DFT results

Compound; Symmetry; Case; measured; Theory; Remark; Result
CuO2Br; -; thin (11-20)-oriented layer, about 9 Å thick, orientation given in the ordered crystal's axes, with nickel in place of the outermost copper; -; DFT-HSE06; doubtful; work function 6.19 eV
Al3IrFe2; P4/mmm; (110) face, 6.2 Å slab; -; DFT-r2SCAN; doubtful; surface energy 1.80 J/m2
langasite Ba3Fe3Si2TaO14; -; neutral silicon vacancy (V_Si), 46 atoms per supercell; -; BEEF-vdW; "not the ground state; doubtful"; calculated widest gap near the Fermi level 0.385 eV
RhSn2; I4/mcm; (101) surface, 4.2 Å film; -; DFT-HSE06; -; density of states within about 0.2 eV of the Fermi level 0.499 states/eV per atom
Cu4Pd5; I4/mmm; (110) face, 11.4 Å slab; -; DFT-PBEsol; -; density of states within about 0.2 eV of the Fermi level 0.840 states/eV per atom
Y3GeTe2; P-3m1; neutral boron interstitial (B_i), 24-atom cell, chemical potentials of the pure elements; -; DFT-HSE06; doubtful: it includes the strain energy of another functional's geometry; defect formation energy 2.92 eV
Au6ZnGa; C2/m; neutral Au vacancy (next to 8 Au, 2 Ga and 2 Zn), 32-atom cell, from the pure elements; -; PET-OMat-S (machine-learned potential); -; defect formation energy 0.27 eV
orthorhombic Al6Mn; -; substitutional lithium on the aluminum site (Li_Al) (site 1 of 3), 1 in every 24 substituted; -; r2SCAN+rVV10; -; density of states within about 0.4 eV of the Fermi level 0.384 states/eV per atom
AgSrP; P63/mmc; (11-20) face, 8.7 Å slab; -; HISS; -; electron affinity 2.76 eV
LaSrNaF6; P3; -; -; DD-r2SCANH; -; "calculated widest gap near the Fermi level 12.54 eV; calculated gap between filled and empty levels 12.54 eV"
Cr2Y2CSi2; C2/m; (100) face, 8.5 Å slab; -; DFT-r2SCAN; -; surface energy 1.98 J/m2
cobalt aluminide; P3m1; (11-20) face, 8.0 Å slab; bulk CoAl (Pm-3m): band gap 0 eV (metallic, no gap); HSE03; -; calculated band gap 0.00 eV
SrAgTeF; P4/nmm; -; -; HISS; -; calculated smallest direct gap 2.584 eV
Ni2HfTe3; C2/m; (001) face, 14.2 Å slab; -; MACE-MPA-0 (machine-learned potential); -; surface energy 0.37 J/m2
Zn6TiMg; P4/mmm; -; -; r2SCAN-L; -; density of states within about 0.4 eV of the Fermi level 0.542 states/eV per atom
PtRhLa4Te2; P2/m; -; -; DFT-r2SCAN; -; density of states within about 0.4 eV of the Fermi level 0.606 states/eV per atom
PbSnTa6; F4132; -; -; DFT-PBEsol; -; density of states within about 0.4 eV of the Fermi level 0.972 states/eV per atom
Bi2Pd3S2; C2/m; substitutional nickel on the palladium site (Ni_Pd) (site 2 of 3), 1 in every 12 substituted; -; DFT-PBEsol; -; density of states within about 0.4 eV of the Fermi level 0.342 states/eV per atom
Y3ScC2Se2; P3m1; (11-20) surface, 9.1 Å film; -; HISS; -; electron affinity 3.17 eV
Ca3Mg4; I4/mmm; (001) surface, 14.7 Å film; -; DFT-r2SCAN; doubtful; density of states within about 0.2 eV of the Fermi level 0.546 states/eV per atom
YPt2Zn; P4/mmm; neutral Pt vacancy, 32-atom cell; -; r2SCAN+SOC; -; density of states within about 0.4 eV of the Fermi level 0.276 states/eV per atom
NiBi2F8; C2/m; sheet, 1 layer; -; HISS; not the ground state; calculated band gap 6.21 eV
CdMgSSe; Pm; -; -; SevenNet-l3i5 (machine-learned potential); -; energy of formation -0.97 eV/atom
cubic dicalcium stannide; Fm-3m; (110) face, 10.6 Å slab; -; DFT-HSE06; -; ionization energy 3.70 eV